DFT results

Bi5La6Sb (space group C2/m), Bi-site Sn (site 1 of 3), sublattice concentration 1/15 | DFT-LDA (remark: doubtful: it includes the strain energy of another functional's geometry) | substitution energy: 1.15 eV